DFT results

Within MS1, SnPt2STe4Se (space group Cm) (remark: doubtful: it includes the strain energy of another functional's geometry) is found to have an energy of formation of -0.30 eV per atom. Within r²SCAN, Zn2ZrTiSn2O10 (space group Cm) is found to have an energy of formation of -2.34 eV per atom. Al6AsN5 (space group P31m) was studied in RPA@r2SCAN, where its energy of formation equals -1.27 eV per atom. La2PdAl6 (space group P-3m1) was studied in GGA-PBEsol, where its energy of formation equals -0.53 eV per atom. HgZn7S7Te (space group Pm) was studied in GGA-PBEsol, where its energy of formation equals -0.66 eV per atom. Within r²SCAN, Sn5HgSe6 (space group C2/m) is found to have an energy of formation of -0.36 eV per atom. VPtS2Se2 (space group C2/m) was studied in r2SCAN+D3(BJ), where its energy of formation equals -0.72 eV per atom. Within HSE06, Rb4Al3In3 (space group Imm2) is found to have an energy of formation of -0.04 eV per atom. Hg8SeTe7 (space group P-42m) was studied in N12, where its energy of formation equals -0.15 eV per atom. Within HSE06, Hf2Ta3V2C7 (space group R3m) is found to have an energy of formation of -0.76 eV per atom. Within GAM, Mg3PtGa3Ge2 (space group P-62m) (remark: doubtful: it includes the strain energy of another functional's geometry) is found to have an energy of formation of -0.10 eV per atom. Within GGA-PBEsol, Y3NiIn5 (space group P-62m) is found to have an energy of formation of -0.55 eV per atom. SrCa8Mg4 (space group I4/mmm) was studied in PET-OMAD-S (machine-learned potential), where its energy of formation equals -0.02 eV per atom. Rh4Bi3PS4 (space group R3) was studied in SCAN+rVV10 (remark: doubtful: it includes the strain energy of another functional's geometry), where its energy of formation equals -0.54 eV per atom. Ti2TaNb3Mn6 (space group I4mm) was studied in MACE-MPA-0 (machine-learned potential), where its energy of formation equals -0.24 eV per atom. Within GGA-PBEsol, LaVO3 (lanthanum vanadite) (space group Pnma) (remark: not the ground state) is found to have an energy of formation of -3.00 eV per atom.